Formula; Symmetry; Functional; Overall uniaxial spin fraction at the valence band maximum in r²SCAN [%]; Spin splitting at the bottom of the conduction band with the r2SCAN meta-GGA [meV]; r²SCAN linear spin-splitting constant α_CBM [eV Å]; Rashba contribution to the spin texture at the conduction band edge (r2SCAN) [%]; Uniaxial spin fraction at the CB edge (r2SCAN) [%]; r²SCAN-calculated overall uniaxial share of spin polarisation at the conduction band edge [%]
monoclinic Hg2CdS3; Cc, monoclinic; r²SCAN with spin-orbit coupling; 52; 0.000; 0.07; 59; 68; 68